| Formula | Space group | Method | Result |
|---|---|---|---|
| Li3VS3Te | No. 160 | r²SCAN | formation energy -1.15 eV atom⁻¹ |
| Gd3Si7 | Cmmm | HSE06 | magnetic moment per atom 2.11 μB per atom |